First-principles data

crystal; system; method; result
Fe_2 cluster on the clean AlN(101̄0) surface; most favorable lying-down configuration; r2SCAN+rVV10; "shortest Fe-Fe distance within the cluster 2.18 Å; shortest distance to a surface N atom 1.95 Å; net Bader charge on the cluster 0.03 e; net Hirshfeld spin moment on the cluster 6.2 μB; adhesion energy against the free cluster frozen in this shape (positive if bound) 4.43 eV"
Fe_4 cluster on the clean NiAl(110) surface; most stable structure that is 3D or stands on the surface; r2SCAN+rVV10; "shortest Fe-Fe distance within the cluster 2.33 Å; shortest distance to a surface Ni atom 2.36 Å; net Bader charge on the cluster -0.08 e; net Hirshfeld spin moment on the cluster 12.5 μB; adhesion energy against the free cluster frozen in this shape (positive if bound) 7.02 eV"